DFT results

When Cs5SnP3 (space group C2/m) is calculated with DD-r²SCANH with spin-orbit coupling, the difference between the lowest direct and fundamental band gaps (E_dir − Eg) in DD-r2SCANH is 0.00 eV.
When the (012) surface of K2InGaSn4 (space group P212121) is calculated with r²SCAN+rVV10 (remark: may be polar), the surface energy γ is 0.61 J m⁻².
We ran G₀W₀@r²SCAN on Sc2PS (space group R-3m) and found that its G0W0 electron lifetime at 2 eV is 3.8 fs, its inelastic mean free path (IMFP) of 2 eV electrons from G₀W₀ is 1.2 nm, its inelastic mean free path (IMFP) of 5 eV electrons from G₀W₀ is 0.6 nm, its inelastic lifetime τ of 2 eV holes in the G0W0 approximation is 17.3 fs and its hole λ_inel (2 eV, G₀W₀) is 7.1 nm.
When Tl2MgTe2 (space group Ibam) is calculated with r²SCAN+rVV10, the E_f is -0.57 eV/atom.
When CsPt9CuSiAs2 (space group Amm2) is calculated with r²SCAN, the E_f is -0.42 eV/atom.
We ran r²SCAN+DMFT at 600 K with a fixed double counting on Mn3Fe2 (space group P4132) (double counting: fixed, bands: r2scan, kelvin: 600) and found that its relative resistivity variation (assumed scattering rate 1/τ → 0.1/τ) is 1 %, its thermoelectric power factor S²σ of the paramagnetic phase at 600 K from DMFT is 0.5 μW/(cm K²) and its paramagnetic-state electron thermal conductivity at 600 K from dynamical mean-field theory is 11.0 W m-1 K-1.
We ran PBEsol on In2Ti9N8 (space group P-3m1) and found that its net spin moment is 0.00 Bohr magnetons per atom.
We ran r²SCAN on Sr2NiO3 (space group Immm) and found that its volume is 14.1 Å³ per atom.